Computed values

Task: estimate the PBEsol result for GeSiO4 in I-4, #82 (-1% biaxial strain in the (001) plane).
Answer: energy relative to the unstrained cell 0.523 meV/atom and mean in-plane stress, positive in tension -0.368 GPa

Q: What does PBE give for Ba2ZrTiO6 in P4mm (+3% biaxial strain in the (110) plane, other dimensions held) (remark: doubtful)?
A: The energy relative to the unstrained cell is 21.08 meV/atom.

Q: What does PET-OMat-S (machine-learned potential) give for layered alpha-lithium metaaluminate (+0.5% biaxial strain in the (0001) plane)?
A: The energy relative to the unstrained cell is 0.619 meV/atom and the mean in-plane stress, positive in tension is 2.360 GPa.

Q: What does PET-MAD-S 1.6 (machine-learned potential) give for marcasite-type RuTe2 in Pnnm (+3.6% uniaxial strain along [100])?
A: The energy relative to the unstrained cell is 10.85 meV/atom and the uniaxial stress, positive in tension is 4.131 GPa.

Task: estimate the Stillinger-Weber (force field) result for Cd2Zn2S3Se in P3m1, #156 (+1% biaxial strain in the (0001) plane).
Answer: energy relative to the unstrained cell 2.005 meV/atom and mean in-plane stress, positive in tension 1.395 GPa

Task: estimate the PBE result for 4H-carborundum in P63mc, #186 (+1.2% biaxial strain in the (0001) plane).
Answer: energy relative to the unstrained cell 5.122 meV/atom and mean in-plane stress, positive in tension 6.626 GPa

Q: What does PBEsol give for KLiSnN2 in P-4m2, #115 (+1% biaxial strain in the (100) plane)?
A: The energy relative to the unstrained cell is 1.095 meV/atom and the mean in-plane stress, positive in tension is 1.186 GPa.

Task: estimate the PET-MAD-S 1.6 (machine-learned potential) result for ZrNb5N6 in R32, #155 (+4.5% biaxial strain in the (10-10) plane, other dimensions held).
Answer: energy relative to the unstrained cell 82.24 meV/atom and mean in-plane stress, positive in tension 26.12 GPa

Task: estimate the PET-OMat-S (machine-learned potential) result for Cd2Sc2InGaO8 in C2/m (-1% biaxial strain in the (010) plane).
Answer: energy relative to the unstrained cell 2.001 meV/atom and mean in-plane stress, positive in tension -2.413 GPa

Task: estimate the PET-OMAD-S (machine-learned potential) result for MgAl2S2Se2 in I41md, #109 (+3.6% biaxial strain in the (001) plane, other dimensions held).
Answer: energy relative to the unstrained cell 23.74 meV/atom and mean in-plane stress, positive in tension 4.780 GPa

Task: estimate the r2SCAN+D3(BJ) result for Janus SnSSe in P3m1, #156 (+0.5% biaxial strain in the (0001) plane).
Answer: energy relative to the unstrained cell 0.540 meV/atom and mean in-plane stress, positive in tension 0.729 GPa

Q: What does rigid-ion Morse (force field) give for cubic SrTiO3 in Pm-3m (+1.6% uniaxial strain along [111])?
A: The energy relative to the unstrained cell is 2.861 meV/atom and the uniaxial stress, positive in tension is 4.730 GPa.

Q: What does PBEsol give for MgCuP in Pnma (+4.5% shear strain between [100] and [001])?
A: The energy relative to the unstrained cell is 5.371 meV/atom and the shear stress is 2.633 GPa.

Q: What does PBE give for Pb3Si5 in Pmm2, #25 (-1% biaxial strain in the (001) plane) (remark: doubtful)?
A: The energy relative to the unstrained cell is 1.238 meV/atom.

Q: What does SevenNet-0 (machine-learned potential) give for HfZrCSe in R3m (-1.2% biaxial strain in the (0001) plane)?
A: The energy relative to the unstrained cell is 3.521 meV/atom and the mean in-plane stress, positive in tension is -2.909 GPa.

Q: What does PBE give for SnGeO4 in Cmmm, #65 (+0.5% uniaxial strain along [100])?
A: The energy relative to the unstrained cell is 0.210 meV/atom and the uniaxial stress, positive in tension is 1.537 GPa.

Task: estimate the EAM (force field) result for L12 Fe3Pt in Pm-3m, #221 (+2% biaxial strain in the (001) plane, other dimensions held).
Answer: energy relative to the unstrained cell 9.277 meV/atom and mean in-plane stress, positive in tension 5.994 GPa

Q: What does Stillinger-Weber (force field) give for Cd5SSe2Te2 in R3m, #160 (+1% uniaxial strain along [0001], other dimensions held)?
A: The energy relative to the unstrained cell is 0.843 meV/atom and the uniaxial stress, positive in tension is 0.910 GPa.

Task: estimate the PET-OMAD-S (machine-learned potential) result for CuZnS2 in Pmc21, #26 (-0.75% uniaxial strain along [100]).
Answer: energy relative to the unstrained cell 0.172 meV/atom and uniaxial stress, positive in tension -0.404 GPa

Task: estimate the PBE+D3(BJ) result for BiIr2NbS8 in Pmn21 (+2% biaxial strain in the (001) plane).
Answer: energy relative to the unstrained cell 9.051 meV/atom and mean in-plane stress, positive in tension 3.392 GPa

Task: estimate the PET-MAD-S 1.6 (machine-learned potential) result for VTaC2 in R-3m, #166 (-0.5% biaxial strain in the (0001) plane).
Answer: energy relative to the unstrained cell 0.726 meV/atom and mean in-plane stress, positive in tension -2.277 GPa

Q: What does LDA give for ScCu2InO4 in C2/m, #12 (-2% biaxial strain in the (001) plane)?
A: The energy relative to the unstrained cell is 8.336 meV/atom and the mean in-plane stress, positive in tension is -4.809 GPa.

Task: estimate the PET-OMat-S (machine-learned potential) result for an isolated sheet of vanadium(IV) selenide (VSe2) (+0.5% uniaxial strain along a shortest lattice vector) (remark: not the ground state).
Answer: energy relative to the unstrained cell 0.139 meV/atom and uniaxial stress, positive in tension 0.280 N/m

Task: estimate the GFN1-xTB (tight binding) result for beta-trisilicon tetranitride (+2.4% uniaxial strain along [0001]).
Answer: energy relative to the unstrained cell 6.345 meV/atom and uniaxial stress, positive in tension 7.406 GPa